First-principles data

Y2RuGa6 (Fm-3m) / r2SCAN, harmonic / r2SCAN wavenumber of the lowest Γ-point optical phonon (negative when imaginary) 102 cm⁻¹ / highest zone-centre mode frequency from r²SCAN, neglecting LO–TO splitting 252 cm⁻¹ / lowest wavenumber of the cell-doubling phonons calculated with r2SCAN (negative if imaginary) -17 cm⁻¹ / max. imag. phonon freq. (r2SCAN, listed as negative, 0 if none) -17 cm⁻¹ / r²SCAN maximum phonon frequency ω_max 263 cm⁻¹
Cs2SnGeCl6 (Fm-3m) / r2SCAN, harmonic / r2SCAN wavenumber of the lowest Γ-point optical phonon (negative when imaginary) -122 cm⁻¹ / highest zone-centre mode frequency from r²SCAN, neglecting LO–TO splitting 246 cm⁻¹ / lowest wavenumber of the cell-doubling phonons calculated with r2SCAN (negative if imaginary) -117 cm⁻¹ / max. imag. phonon freq. (r2SCAN, listed as negative, 0 if none) -122 cm⁻¹ / r²SCAN maximum phonon frequency ω_max 249 cm⁻¹
palladium chloride (C2/m) / r2SCAN+rVV10, harmonic / r2SCAN wavenumber of the lowest Γ-point optical phonon (negative when imaginary) 66 cm⁻¹ / highest zone-centre mode frequency from r²SCAN, neglecting LO–TO splitting 326 cm⁻¹ / lowest wavenumber of the cell-doubling phonons calculated with r2SCAN (negative if imaginary) -17 cm⁻¹ / max. imag. phonon freq. (r2SCAN, listed as negative, 0 if none) -17 cm⁻¹ / r²SCAN maximum phonon frequency ω_max 358 cm⁻¹
Au2InSn3 (Pn-3m) / r2SCAN, harmonic / r2SCAN wavenumber of the lowest Γ-point optical phonon (negative when imaginary) 26 cm⁻¹ / highest zone-centre mode frequency from r²SCAN, neglecting LO–TO splitting 142 cm⁻¹ / lowest wavenumber of the cell-doubling phonons calculated with r2SCAN (negative if imaginary) 22 cm⁻¹ / max. imag. phonon freq. (r2SCAN, listed as negative, 0 if none) 0 cm⁻¹ / r²SCAN maximum phonon frequency ω_max 142 cm⁻¹ / r²SCAN mean phonon frequency 85 cm⁻¹
CsCu2IBr2 (Cmcm), element: Cu / r2SCAN+rVV10, harmonic / r2SCAN wavenumber of the lowest Γ-point optical phonon (negative when imaginary) -34 cm⁻¹ / highest zone-centre mode frequency from r²SCAN, neglecting LO–TO splitting 178 cm⁻¹ / lowest wavenumber of the cell-doubling phonons calculated with r2SCAN (negative if imaginary) -43 cm⁻¹ / max. imag. phonon freq. (r2SCAN, listed as negative, 0 if none) -43 cm⁻¹ / r²SCAN maximum phonon frequency ω_max 183 cm⁻¹
TiTcSi (P-62m) / r2SCAN, harmonic / r2SCAN wavenumber of the lowest Γ-point optical phonon (negative when imaginary) 166 cm⁻¹ / highest zone-centre mode frequency from r²SCAN, neglecting LO–TO splitting 461 cm⁻¹ / lowest wavenumber of the cell-doubling phonons calculated with r2SCAN (negative if imaginary) 99 cm⁻¹ / max. imag. phonon freq. (r2SCAN, listed as negative, 0 if none) 0 cm⁻¹ / r²SCAN maximum phonon frequency ω_max 496 cm⁻¹ / r²SCAN mean phonon frequency 270 cm⁻¹
Ca4SeS3 (Cmmm) / r2SCAN+rVV10, harmonic / r2SCAN wavenumber of the lowest Γ-point optical phonon (negative when imaginary) 110 cm⁻¹ / highest zone-centre mode frequency from r²SCAN, neglecting LO–TO splitting 283 cm⁻¹ / lowest wavenumber of the cell-doubling phonons calculated with r2SCAN (negative if imaginary) 77 cm⁻¹ / max. imag. phonon freq. (r2SCAN, listed as negative, 0 if none) 0 cm⁻¹ / r²SCAN maximum phonon frequency ω_max 337 cm⁻¹ / r²SCAN mean phonon frequency 191 cm⁻¹
Ba3ScS4Cl (I4/mcm) / r2SCAN, harmonic / r2SCAN wavenumber of the lowest Γ-point optical phonon (negative when imaginary) 36 cm⁻¹ / highest zone-centre mode frequency from r²SCAN, neglecting LO–TO splitting 394 cm⁻¹ / lowest wavenumber of the cell-doubling phonons calculated with r2SCAN (negative if imaginary) -3 cm⁻¹ / r²SCAN maximum phonon frequency ω_max 436 cm⁻¹